Computed values

Na2GeBr4 (Cmmm)
functional: hybrid DFT (HSE06)
volume: 30.4 Å³ per atom

HgTe$_{2}$Zn (P3m1, #156), biaxially strained by +3% in the (11$\bar{2}$0) plane
functional: DFT-PBEsol
volume: 32.2 Å³ per atom